{"formula": "antimony selenobromide", "sg": "P63mc", "case": "on the lattice of SbSeCl", "xc": "DSH", "theoretical band gap [eV]": 1.40, "observed": "unstrained SbSeBr (SbSI type, Pnma): band gap 1.84 eV"}
{"formula": "HgGeBi2", "sg": "I-42d", "xc": "OFR2", "theoretical band gap [eV]": 0.00}
{"formula": "ScO3", "sg": "Cmcm", "xc": "HSE06", "theoretical band gap [eV]": 0.00}
{"formula": "CsAgO2", "sg": "Cmcm", "xc": "evGW0@r2SCAN", "theoretical band gap [eV]": 3.58}
{"formula": "NaBaCoH6", "sg": "F-43m", "xc": "rSCAN", "theoretical band gap [eV]": 2.20}
{"formula": "Zn3SiS2F6", "sg": "P-3m1", "xc": "rev-vdW-DF2", "theoretical band gap [eV]": 3.20}
{"formula": "TaCu5Au4", "sg": "C2/m", "xc": "r²SCAN", "theoretical band gap [eV]": 0.00}
{"formula": "RuCuAl4", "sg": "P4/mmm", "case": "+2.25% biaxial strain in the (001) plane", "xc": "r²SCAN", "theoretical band gap [eV]": 0.00}
{"formula": "Sn2SSe3", "sg": "Cm", "case": "Cm order with 50% unlike pairs", "xc": "HSE06+D3(BJ)", "theoretical band gap [eV]": 2.42}
{"formula": "Hf3TaC4", "sg": "Pm-3m", "xc": "r²SCAN", "theoretical band gap [eV]": 0.00}
{"formula": "CdS", "sg": "R3m", "case": "at 6 GPa", "xc": "PBEsol+D3(BJ)", "theoretical band gap [eV]": 1.43, "observed": "CdS (phase not stated) at ambient pressure: band gap 2.4 eV (bulk macrocrystals)"}
{"formula": "Pb2CdBeSe4", "sg": "P3m1", "xc": "r2SCANh", "theoretical band gap [eV]": 1.30}